The (001) facet of Fe2Mn (Fmmm, orthorhombic) (t_film = 11.9 Å) was studied in DFT (LDA), where its N(E) within ~0.2 eV of EF equals 1.308 states/eV per atom, its degree of spin polarisation around EF equals 32.01 % and its maximum local spin moment equals 2.211 μ_B. S substituting for Cl in La2CN3Cl (Cmmm) (1 in 4) was studied in N12, where its calculated largest Eg near the Fermi energy equals 1.944 eV and its calculated occupied-unoccupied gap equals 0.000 eV.